First-principles data

one Mn atom on free-standing monolayer 1H-WSe2 with two neighbouring Se vacancies in the upper face, where it lands from below
functional: r2SCAN+rVV10
remark: this method missed its lab check
out-of-plane position relative to the sheet center plane: -3.41 angstrom

amorphous InGaZnO4 (a-InGaZnO4), In atom (neighbours O at 2.11, 2.11, 2.14, 2.17 and 2.20 Å; nearest metal Ga at 3.07 Å; 4.45 Å from the defect) at an O vacancy (charge +1; the missing O was bonded to 1 In, 1 Ga and 1 Zn; nearest metals Zn at 1.9 Å, Ga at 2.0 Å, In at 2.6 Å, Ga at 2.6 Å and In at 2.9 Å)
functional: HSE06 on r2SCAN geometries
remark: not checked against measurements; a learned potential made the glass; it may ionize in a larger cell; this method's Ga and In couplings were 30 to 70% too small in two measured radicals; the isotropic part lacks core polarization; this form is never the stable one in HSE06
Fermi contact term for ¹¹⁵In: 98.0 MHz
smallest-magnitude eigenvalue of the In-115 hyperfine matrix: 95.0 MHz
¹¹⁵In hyperfine coupling tensor principal component (intermediate in magnitude): 96.0 MHz
principal value of A(¹¹⁵In) with the largest magnitude: 103 MHz